With PBEsol+D3, we obtain for a neutral missing Al atom (site 3 of 3) in BaSrAl8 [C2/m, No. 12] (30-atom cell, from the pure elements) (remark: doubtful: it includes the strain energy of another functional's geometry) a formation energy E_f of 1.40 eV. Calculations on neutral Cu at an interstitial site in wurtzite gallium nitride [P63mc, No. 186] (36-atom cell, Ga-rich) with GGA-PBE yield a formation energy E_f of 5.54 eV. With GGA-PBE, we obtain for neutral interstitial Se in HfZr3SSe7 [P3m1, No. 156] (36-atom cell, from the pure elements) (remark: doubtful: it includes the strain energy of another functional's geometry) a formation energy E_f of 1.95 eV. Calculations on a neutral missing S atom in HfZrO3S [Pmm2, No. 25] (24-atom cell, from the pure elements) with GGA-PBEsol yield a formation energy E_f of 4.12 eV.